Simulation summary

FeSbSe in P21/c by rev-vdW-DF2 → enthalpy of formation -0.3 eV per atom
Nb-Mn-Ir compound Nb2Mn3Ir in P63/mmc, No. 194 by r²SCAN → solar absorption efficiency of a flat surface 39 %, light transmittance τv of a layer of thickness 10 nm under daylight illumination 15 %, plasmonic quality factor −ε1/ε2 at 633 nm 0.00, 633 nm reflectivity 59 %, average interband ε2 from 800 to 2500 nm 54.4, ⟨σ_abs⟩/V over the 700–1350 nm band for a small sphere in H₂O 3.23 μm² per μm³
CdIn2GeN4 in I-42m, No. 121 by r²SCAN → K0 150 GPa
ordered GaTe0.25Se0.75 in Cm, No. 8 by an optimally tuned hybrid (PBE-based) → tuned short-range Hartree–Fock exchange fraction 29.4 %, second central moment of the Wannier function used in the tuning procedure 2.74 Å²
CaYAlO4 in I4mm by r²SCAN → density ρ 4.67 g/cc, energy relative to competing phases 16 meV per atom, crystal binding energy relative to isolated atoms 6.52 eV per atom
BiAl2S4 in P4/nnc by Boltzmann equation in the hybrid HSE06 → κC/(κP + κC) at 300 K (phonon BTE, HSE06) 5.68 %, max-to-min anisotropy ratio of the phonon thermal conductivity at 300 K from HSE06 BTE calculations 1.97, lowest directional lattice thermal conductivity at 300 K from the Boltzmann transport equation with HSE06 3.78 W/m·K, average phonon linewidth-to-frequency ratio at 300 K from the Boltzmann transport equation with HSE06 1.85 %, direction-averaged lattice thermal conductivity κ_lat at 300 K from the HSE06 phonon BTE 4.99 W/m·K, isotropically averaged κph for 20 nm grains at 300 K at the HSE06 level 1.78 W/m·K
Tb7Cu3Te12 in P31m by HSE (remark: 4f levels left out) → calculated band gap 1.0 eV
ordered Hg0.75Cd0.25Te in P-43m, No. 215 by Boltzmann equation in r²SCAN (remark: without scattering by electrons) → lattice thermal conductivity anisotropy ratio κ_max/κ_min at 300 K (BTE, r2SCAN) 1.00, minimum over directions of the lattice thermal conductivity κl at 300 K from r2SCAN Boltzmann transport 0.76 W/m·K, lattice thermal conductivity (κxx + κyy + κzz)/3 at 300 K (r2SCAN, BTE) 0.76 W/m·K
NaCl-type strontium monotelluride by r²SCAN → modulus of rigidity (G) 22 GPa, modulus of elasticity in tension 56 GPa
PdTeBrCl in P-1, No. 2 by HSE → calculated direct gap Eg^dir 1.49 eV
Ti3Ni4P4 (titanium nickel phosphide) in Immm, No. 71 by r²SCAN → enthalpy of formation -1.0 eV per atom
Sc-Mg-In compound ScMgIn in P63/mmc, No. 194 by linear response in r²SCAN → electron-phonon coupling constant 0.09
Ca2TeS in R3m by r²SCAN+rVV10 → density ρ 2.73 g/cc, energy relative to competing phases 384 meV per atom, crystal binding energy relative to isolated atoms 4.32 eV per atom
CaRu2As2 (calcium ruthenium arsenide) in I4/mmm, No. 139 by r²SCAN → density ρ 7.20 g/cc, energy relative to competing phases -89 meV per atom, crystal binding energy relative to isolated atoms 4.82 eV per atom, total DOS at the Fermi energy 0.27 per eV per atom
Sr-Er-Cd compound SrErCd4 in P6/mmm, No. 191 by r²SCAN → modulus of rigidity (G) 28 GPa, modulus of elasticity in tension 69 GPa
La-Au-In compound La2Au3In5 in Cmc21, No. 36 by r²SCAN → modulus of rigidity (G) 33 GPa, modulus of elasticity in tension 87 GPa